1. Li₂BiAsF₁₂ in #2: DFT-PBE longest Li bond length in the first coordination shell 2.132 angstrom
2. Li₂MnCl₄ in #69, +1.5% biaxial strain in the (001) plane: DFT-PBE longest Li bond length in the first coordination shell 2.612 angstrom, out-of-plane strain normal to (001) -1.380 %
3. Li₄TeO₅ in #2: DFT-PBEsol longest Li bond length in the first coordination shell 2.406 angstrom
4. LiSi₂N₃ in #36: DFT (LDA) longest Li bond length in the first coordination shell 2.163 angstrom
5. LiSb₃O₈ in #14, at 6 GPa: DFT-PBEsol longest Li bond length in the first coordination shell 2.086 angstrom, relative change in volume ΔV/V0 -3.816 %
6. Na₅LiS₆ in #38, -1.5% biaxial strain in the (001) plane: DFT-PBE longest Li bond length in the first coordination shell 2.810 angstrom, out-of-plane strain normal to (001) 0.914 %
7. lithium metasilicate (Li₂SiO₃) in #36, -1.6% biaxial strain in the (100) plane: DFT (LDA) longest Li bond length in the first coordination shell 2.068 angstrom, out-of-plane strain normal to (100) 1.168 %
8. zabuyelite (Li2CO3) in C2/c, -1.5% biaxial strain in the (100) plane: DFT-PBE longest Li bond length in the first coordination shell 2.025 angstrom, out-of-plane strain normal to (100) 1.022 %